tetragonal PbAgTeF in #129 by RS-DDH => theoretical lowest direct band-gap energy E_dir 1.957 eV